When the band of the O-C stretch of CH3 bonded to O (2 modes per cell) at the reacting site after the step N-H* + SiPh(OMe)3 → N-SiPh(OMe)2* + MeOH on β-Si3N4(0001) with 6.0 NH2 and 6.0 NH per nm² (1.5 nm² cell) is calculated with DFT-PBEsol (remark: not checked against measurements; the product may have lower forms; rough, from few k-points), the infrared intensity (per cell, summed over both in-plane directions) is 410 km/mol.
We ran rev-vdW-DF2 on the band of the wag of NH2 bonded to Hf and Si (the higher in wavenumber of 2 such; one mode per cell) at the reacting site after the step N-H* + HfCl4 → N-HfCl3* + HCl on low-cristobalite SiO₂(101) (NH₂ coverage: 4.9 nm⁻²) (cell area 1.6 nm²) (remark: not checked against measurements; one of several forms of this termination; the product may have lower forms) and found that its infrared intensity (per cell, field normal to the surface) is 27 km/mol.
When the band of the antisymmetric C-H stretch of CH2 bonded to two C (mixed with the antisymmetric C-H stretch of CH2 bonded to C and Si; one mode per cell) at the reacting site after the step Si-H* + Si(nPr)(OMe)3 → Si-Si(nPr)(OMe)2* + MeOH on Si(100)-(2×1), with one H on each dimer atom (1.2 nm² cell) is calculated with rev-vdW-DF2 (remark: not checked against measurements; the product may have lower forms), the infrared intensity (per cell, field normal to the surface) is 1.6 km/mol.
We ran r²SCAN+rVV10 on the band of the antisymmetric Ga-C stretch of CH3 bonded to Ga (one mode per cell) at the reacting site after the step GaMe3 → GaMe2* + Me* on uncovered (0001) face of ruthenium (cell area 1.0 nm²) (remark: not checked against measurements; the product may have lower forms) and found that its infrared intensity (per cell, field normal to the surface) is 0.4 km/mol.
When the band of the Mo-O stretch of O bonded to two Ga and Mo (mixed with the Ga-O stretch of O bonded to two Ga and Mo; skeletal bend at Ga bonded to five O; one mode per cell) at the reacting site after the step MoO2Cl2 → MoO2Cl* + Cl* on pristine β-Ga₂O₃(010) (cell area 1.4 nm²) is calculated with rev-vdW-DF2 (remark: not checked against measurements; other bonds also changed, which the equation doesn't show; the product may have lower forms), the infrared intensity (per cell, field normal to the surface) is 18 km/mol.
We ran DFT-PBEsol on the band of the antisymmetric C-H stretch of CH3 bonded to Si (6 modes per cell) at the reacting site after the step N-H* + SiMe3(NMe2) → N-SiMe3* + HNMe2 on aminated monoclinic HfO2(001), with 3.8 bridging NH2 and 3.8 bridging OH per nm² (1.1 nm² cell) (remark: not checked against measurements; the product may have lower forms) and found that its infrared intensity (per cell, field normal to the surface) is 18 km/mol.
When the band of the O-H stretch of hydrogen-bonded OH bonded to two Al (2 modes per cell) at the reacting site before the step O-H* + (O)2HfCl2* → (O)3HfCl* + HCl (earlier: HfCl4 binds at O-H and loses Cl as HCl, then the grafted group loses Cl as HCl to another O-H) on surface-hydroxylated α-Al₂O₃(0001) with bridge-bonded OH at an areal density of 15.3 nm⁻² (cell area 1.4 nm²) is calculated with DFT-PBEsol (remark: not checked against measurements; rough, from few k-points), the infrared intensity (per cell, summed over both in-plane directions) is 930 km/mol.
When the band of the rock of CH3 bonded to N (the 2nd highest in wavenumber of 3 such; 4 modes per cell) at the reacting site after the step Hf(NMe2)4 → Hf(NMe2)3* + NMe2* on uncovered (111) face of aluminum (cell area 1.1 nm²) is calculated with rev-vdW-DF2 (remark: not checked against measurements; the product may have lower forms), the infrared intensity (per cell, field normal to the surface) is 4.9 km/mol.
When the band of the rock of CH3 bonded to three Mo (the higher in wavenumber of 2 such; one mode per cell) at the reacting site after the step InMe3 → InMe2* + Me* on uncovered (110) face of molybdenum (cell area 1.1 nm²) is calculated with DFT-PBEsol (remark: not checked against measurements; the product may have lower forms), the infrared intensity (per cell, field normal to the surface) is 0.0 km/mol.
When the band of the O-H stretch of hydrogen-bonded OH bonded to two Zn (one mode per cell) at the reacting site before the step O-H* + O-AlMe2* → (O)2AlMe* + CH4 (earlier: AlMe3 monomer binds at O-H and loses Me as CH4) on InGaZnO₄ (amorphous, surface OH: 6.9 nm⁻²) (cell area 1.2 nm²) is calculated with rev-vdW-DF2 (remark: not checked against measurements; one small patch, and a learned potential made the glass), the infrared intensity (per cell, field normal to the surface) is 21 km/mol.
When the band of the antisymmetric N-C stretch of CH3 bonded to N (one mode per cell) at the reacting site after the step SiMe3(NMe2) → SiMe3* + NMe2* on bare InAs(110) (1.6 nm² cell) is calculated with DFT-PBEsol (remark: not checked against measurements; the product may have lower forms), the infrared intensity (per cell, field normal to the surface) is 1.9 km/mol.
When the band of the rock of BH2 bonded to two Ge (mixed with the twist of BH2 bonded to two Ge; one mode per cell) at the reacting site after the step B2H6(g) → BH3* + BH3(g) (at the two atoms of one dimer (bare Ge and bare Ge)) on otherwise H-covered Ge(001)-2×1 (2.6 nm² cell) is calculated with rev-vdW-DF2 (remark: not checked against measurements; the product may have lower forms), the infrared intensity (per cell, field normal to the surface) is 0.0 km/mol.
When the band of the bend of CH bonded to two C and Ir (mixed with the C-C stretch of CH bonded to two C and Ir; skeletal bend at CH bonded to two C and Ir; the 5th highest in wavenumber of 6 such; one mode per cell) at the reacting site after the step Pt(MeCp)Me3 → Pt(MeCp)Me2* + Me* on bare Ir(111) (1.0 nm² cell) is calculated with r²SCAN+rVV10 (remark: not checked against measurements; other bonds also changed, which the equation doesn't show; the product may have lower forms), the infrared intensity (per cell, field normal to the surface) is 0.8 km/mol.
We ran DFT-PBEsol on the band of the bend of NH bonded to Al and Hf (mixed with the Al-N stretch of NH2 bonded to Al; the lower in wavenumber of 2 such; one mode per cell) at the reacting site after the step N-H* + HfCl4 → N-HfCl3* + HCl on (10-10) face of AlN whose topmost Al atoms each carry one NH₂ and whose topmost N atoms each carry one H (cell area 0.9 nm²) (remark: not checked against measurements; the product may have lower forms; rough, from few k-points) and found that its infrared intensity (per cell, summed over both in-plane directions) is 71 km/mol.
When the band of the rock of CH2 bonded to C and Ru (mixed with the rock of CH3 bonded to C; twist of CH2 bonded to C and Ru; the lower in wavenumber of 2 such; one mode per cell) at the reacting site after the step Ru(dmbd)(CO)3 → Ru(dmbd)(CO)2* + CO* (dmbd = 2,3-dimethylbutadiene) on bare W(110) (1.1 nm² cell) is calculated with DFT-PBEsol (remark: not checked against measurements; the product may have lower forms), the infrared intensity (per cell, field normal to the surface) is 0.6 km/mol.
When the band of the antisymmetric Rh-O stretch of O bonded to three Rh (4 modes per cell) at the reacting site after the step O2 → O* + O* (O2 dissociates at its O-O bond) on bare Rh(111) (1.0 nm² cell) is calculated with DFT-PBEsol (remark: not checked against measurements; the product may have lower forms), the infrared intensity (per cell, field normal to the surface) is 0.0 km/mol.